the gas-phase protolysis PtH(CH3)(cod) + H2 → PtH2(cod) + CH4 (cod: 1,5-cyclooctadiene) was studied in ωB97M-V//ωB97X-D3(BJ), where its Eckart tunneling correction factor for the highest transition state at 100 °C equals 1.9, its Eckart tunneling correction factor for the highest transition state at 200 °C equals 1.5, its Eckart tunneling correction factor for the highest transition state at 300 °C equals 1.3 and its Eckart tunneling correction factor for the highest transition state at 400 °C equals 1.2.